First-principles data

With r²SCAN+rVV10, we obtain for Al2SbAs (space group I-42d, No. 122) a modulus of rigidity (G) of 38 GPa and a Young's modulus of 95 GPa.

With DFT-r2SCAN, we obtain for the (110) surface plane of Hf2VFeAl2 (space group Cmcm, No. 63) (slab: large) a r²SCAN adsorption energy of H of -0.92 eV, a r²SCAN adsorption energy of S of -3.07 eV and a difference in adsorption energies (H minus S) at the r²SCAN level of 2.15 eV.

With DFT-HSE06, we obtain for In2MoO6 (space group P4_2/mnm, No. 136) an enthalpy of formation of -1.67 eV atom⁻¹.

Calculations on the (101) surface of gamma-TiAl (space group P4/mmm) with DFT-r2SCAN yield a r2SCAN Ead(CO) of -2.098 eV.

Calculations on TiTaSe4 (space group P2/m) with optB86b-vdW yield a volume per atom of 21.8 Å3/atom.

With DFT-r2SCAN, we obtain for Rb2SrNb2O7 (space group I4/mmm) an enthalpy of formation of -2.86 eV atom⁻¹.

Calculations on the (210) surface plane of zinc orthogermanate (space group Pnma, No. 62) with DFT-r2SCAN yield an ionisation energy of 7.36 eV.

With DFT-r2SCAN, we obtain for the (332) surface plane of cobalt distannide (space group I4/mcm, No. 140) an E_surf of 0.82 J m⁻².

Calculations on the (100) surface plane of spinel Y2CdSe4 (space group Fd-3m, No. 227) with r²SCAN+rVV10 (remark: may be polar) yield an E_surf of 0.77 J m⁻².

Calculations on YMgCo2Ni2 (space group Imm2) with r²SCAN+rVV10 yield a modulus of rigidity (G) of 51 GPa and a Young's modulus of 135 GPa.

Calculations on Ag2InGaTe2Se2 (space group C2, No. 5) with DFT-HSE06 yield a valence-band Nv*K* at the HSE06 level of 0.8, a minimum effective mass of holes over all directions at the HSE06 level of 0.48 m0, a largest principal hole effective mass (HSE06) of 0.74 m0, a smallest HSE06-calculated vertical energy distance from the hole band to the next band near the VB edge of 0.06 eV, an assured hole Fermi surface complexity factor (HSE06) of 0.8 and an assured hole density-of-states effective mass (HSE06) of 0.50 m0.

With DFT-r2SCAN, we obtain for the (310) surface plane of Cr3Si-type Mo3Al a workfunction of 4.36 eV.

With PET-OMAD, anharmonic (SCPH), on a structure that the potential relaxed and DFT didn't, we obtain for Ca4Ta6O19 (space group I23, No. 197) (temperature: 300) an anharmonicity measure σ^A at 300 K without zero-point motion (SCPH, machine-learned potential) of 0.25.

With DFT-r2SCAN, we obtain for BeAl2SiN4 (space group Pc, No. 7) a calculated bandgap energy of 5.74 eV.

Calculations on CsSmCdTe3 (space group Cmcm, No. 63) with r²SCAN+rVV10 yield an enthalpy of formation of -1.31 eV atom⁻¹.

Calculations on interstitial Cl in galena (PbS) (space group Fm-3m) with the study of a defect (r²SCAN+rVV10, against HSE06's band edges) yield a defect formation energy at mid-gap under the most favorable growth conditions of 2.25 eV and an energy to form the interstitial from its elemental reservoir at a mid-gap Fermi level of 0.73 eV.

Calculations on TaMoO5 (space group C2/c) with r²SCAN+U yield an enthalpy of formation of -2.53 eV atom⁻¹.

Calculations on HgIn4Te3 (space group P2_1/m, No. 11) with r²SCAN+rVV10 yield a total magnetic moment per atom of 0.00 μB per atom.

Calculations on NaBi4Cu3W8O32 (space group P-1, No. 2) with DFT-HSE06 yield an enthalpy of formation of -1.77 eV atom⁻¹.

Calculations on the (10-2) surface plane of Sb3AsTe6 (space group P2_1/m, No. 11) with r²SCAN+D4 yield an ionisation energy of 4.74 eV.

With DFT-r2SCAN, we obtain for Gd4O4(BO3)Cl (space group P2_1/c, No. 14) a modulus of rigidity (G) of 47 GPa and a Young's modulus of 123 GPa.

With r²SCANh, we obtain for olivine-type Mg2SnSe4 a calculated minimum direct energy gap of 2.54 eV, a calculated E_gap with SO coupling of 2.38 eV, a D_calc of 4.54 g cm⁻³ and a signed distance to the hull of all other phases (positive above) of -1 meV atom⁻¹.

Calculations on the (11-23) surface plane of Y2Co3Si (space group R-3m, No. 166) (spin-unpolarized) with DFT-PBEsol yield an E_surf of 1.68 J m⁻².

With r²SCAN+rVV10, we obtain for Ag32Sn7WSe32 (space group Cm, No. 8) an enthalpy of formation of -0.18 eV atom⁻¹.